According to r2SCAN meta-GGA, the fcc Rh(111) / Mo-terminated A15 Mo3Al(001) junction (stacking from bottom to top, 15:4 coincidence cell, strain ≤ 2.1%, close-packed rows rotated by 14° from one crystal to the next) (remark: an idealized interface; the two crystals' first layers interlock) has an interlayer spacing (between the lower Rh and the upper Mo3Al) of 0.14 Å.

According to collision-limit rate theory on PBE0-D3(BJ)//ωB97X-D3(BJ), the gas-phase protolysis TaH3Br2 + H2 → TaH4Br + HBr (remark: the same calculation in ωB97M-V missed its lab check on rates; no saddle was found, and the real rate may be far lower) has a log10 of an upper bound on the rate constant in cm³ molecule⁻¹ s⁻¹ (100 °C, high-pressure limit) of -35.3, a log10 of an upper bound on the rate constant in cm³ molecule⁻¹ s⁻¹ (200 °C, high-pressure limit) of -29.5, a log10 of an upper bound on the rate constant in cm³ molecule⁻¹ s⁻¹ (300 °C, high-pressure limit) of -25.7 and a log10 of an upper bound on the rate constant in cm³ molecule⁻¹ s⁻¹ (400 °C, high-pressure limit) of -23.0.